Calculated properties

r2SCAN gives BaYCuO$_{3}$ in Cmcm a d$_{NN}$(Cu–O) of 1.80 Å, a d$_{NN}$(Y–O) of 2.25 Å and a d$_{NN}$(Ba–O) of 2.53 Å.
r2SCAN+U gives CuMg2TeO6 in P1 a d$_{NN}$(Te–O) of 1.89 Å, a d$_{NN}$(Cu–O) of 1.95 Å and a d$_{NN}$(Mg–O) of 1.99 Å.
r2SCAN+rVV10 gives RbTlHg$_{2}$Cl$_{6}$ in C2/c a d$_{NN}$(Hg–Cl) of 2.33 Å, a d$_{NN}$(Tl–Cl) of 3.08 Å and a d$_{NN}$(Rb–Cl) of 3.17 Å.
r2SCAN predicts that Rh5IrIn6 in P2/m has a d$_{NN}$(Rh–In) of 2.77 Å and a d$_{NN}$(Ir–In) of 2.78 Å.
r2SCAN+rVV10 predicts that CsYMgSe$_{3}$ in P2$_{1}$/m has a d$_{NN}$(Mg–Se) of 2.50 Å, a d$_{NN}$(Y–Se) of 2.79 Å and a d$_{NN}$(Cs–Se) of 3.59 Å.
r2SCAN gives UZr$_{3}$N$_{4}$ in P2/c a d$_{NN}$(Zr–N) of 2.29 Å and a d$_{NN}$(U–N) of 2.35 Å.
r2SCAN gives Zr$_{8}$C$_{3}$Sb$_{2}$N$_{3}$ in P$\bar{3}$m1 a d$_{NN}$(Zr–C) of 2.27 Å, a d$_{NN}$(Zr–N) of 2.29 Å and a d$_{NN}$(Zr–Sb) of 2.99 Å.
r2SCAN+U predicts that Cr$_{2}$ZrSbO$_{8}$ in Cmmm has a d$_{NN}$(Cr–O) of 1.95 Å, a d$_{NN}$(Sb–O) of 1.98 Å and a d$_{NN}$(Zr–O) of 2.07 Å.
r2SCAN gives Y$_{3}$RuAg in C2/m an Ag–Ag nearest-neighbor distance of 2.70 Å and a d$_{NN}$(Y–Ru) of 2.77 Å.
r2SCAN predicts that Cu$_{2}$HfGa in P6$_{3}$/mmc has a d$_{NN}$(Cu–Ga) of 2.50 Å and a d$_{NN}$(Cu–Hf) of 2.71 Å.
r2SCAN+rVV10 gives C$_{4}$H$_{16}$N$_{10}$O$_{6}$S in P$\bar{1}$ a d$_{NN}$(H–O) of 0.98 Å, a d$_{NN}$(H–N) of 1.01 Å, a d$_{NN}$(C–N) of 1.31 Å and a d$_{NN}$(O–S) of 1.48 Å.
r2SCAN predicts that Cs$_{3}$TiF$_{8}$ in Cmcm has a d$_{NN}$(Ti–F) of 1.88 Å, a F–F nearest-neighbor distance of 1.93 Å and a d$_{NN}$(Cs–F) of 2.81 Å.
r2SCAN+rVV10 predicts that CaGaSb in Pnma has a d$_{NN}$(Ga–Sb) of 2.75 Å and a d$_{NN}$(Ca–Ga) of 3.10 Å.
r2SCAN gives BaSr$_{2}$Ca$_{4}$ in P3m1 a Ca–Ca nearest-neighbor distance of 3.97 Å, a d$_{NN}$(Sr–Ca) of 4.11 Å and a Ba–Ba nearest-neighbor distance of 4.14 Å.
r2SCAN+U+rVV10 predicts that TiIBr2 in Amm2 has a d$_{NN}$(Ti–Br) of 2.58 Å and a d$_{NN}$(Ti–I) of 2.80 Å.
r2SCAN gives ordered Ba$_{0.5}$Ca$_{0.5}$Pd in Amm2 a Pd–Pd nearest-neighbor distance of 2.78 Å, a d$_{NN}$(Ca–Pd) of 3.05 Å and a d$_{NN}$(Ba–Pd) of 3.17 Å.
r2SCAN predicts that TiNiZn$_{5}$ in P4/mmm has a d$_{NN}$(Ni–Zn) of 2.42 Å, a Zn–Zn nearest-neighbor distance of 2.59 Å and a d$_{NN}$(Ti–Zn) of 2.69 Å.
r2SCAN+rVV10 predicts that C$_{8}$H$_{12}$BClN$_{4}$Se$_{2}$Zn in P$\bar{1}$ has a d$_{NN}$(C–H) of 1.08 Å, a d$_{NN}$(B–H) of 1.21 Å, a d$_{NN}$(C–N) of 1.35 Å, a d$_{NN}$(C–Se) of 1.87 Å, a d$_{NN}$(Zn–H) of 2.03 Å and a d$_{NN}$(Zn–Cl) of 2.23 Å.
r2SCAN predicts that La14Co3Pt6 in P3m1 has a d$_{NN}$(La–Co) of 2.36 Å and a d$_{NN}$(La–Pt) of 2.90 Å.
r2SCAN gives La$_{4}$CrOSe$_{6}$ in Pmn2$_{1}$ a d$_{NN}$(La–O) of 2.36 Å, a d$_{NN}$(Cr–Se) of 2.57 Å and a d$_{NN}$(La–Se) of 2.97 Å.
r2SCAN gives Y8RhCu2 in C2/m a d$_{NN}$(Y–Cu) of 2.73 Å and a d$_{NN}$(Y–Rh) of 2.89 Å.
r2SCAN gives Sr$_{3}$PdIn$_{3}$ in C2/m a d$_{NN}$(Pd–In) of 2.73 Å, an In–In nearest-neighbor distance of 3.08 Å, a d$_{NN}$(Sr–Pd) of 3.31 Å and a d$_{NN}$(Sr–In) of 3.42 Å.
r2SCAN predicts that ScCuAl$_{5}$ in P4/mmm has a d$_{NN}$(Cu–Al) of 2.49 Å, an Al–Al nearest-neighbor distance of 2.74 Å and a d$_{NN}$(Sc–Al) of 2.87 Å.
r2SCAN+U gives SrNi$_{2}$V$_{2}$O$_{8}$·2H$_{2}$O in C2/m a d$_{NN}$(O–H) of 0.97 Å, a d$_{NN}$(V–O) of 1.68 Å, a d$_{NN}$(Ni–O) of 2.04 Å and a d$_{NN}$(Sr–O) of 2.57 Å.